BiCuS2 (Pnma) by r2SCAN+rVV10 → crystallographic density D_x 6.48 g cm⁻³, E_compound − E_competing phases -3 meV atom⁻¹, cohesive energy (E_coh) 3.58 eV/atom; vs measured: density = 6.38 g/cm³ (emplectite, 298 K)
As1 La1 Ni1 O6 (P6_322, no. 182) by r2SCAN → crystallographic density D_x 5.68 g cm⁻³, cohesive energy (E_coh) 5.16 eV/atom